Simulation summary

Calculations on a pair made of Ba incorporated on the Hf sublattice and Ta incorporated on the Hf sublattice in monoclinic hafnium oxide (charge 0, spin 1/2, about C1 symmetry, nucleus: Ba with 8 O at 2.41 to 3.28 Å, part of the defect, 4.42 Å from the atom with the most spin) with DD-PBE0 on HSE06 geometries (remark: this charge is never the stable one; the isotropic part lacks core polarization) yield an isotropic ¹³⁷Ba hyperfine coupling a of 86.0 MHz and an anisotropic ¹³⁷Ba hyperfine parameter b (A∥ = a + 2b) of 28.2 MHz.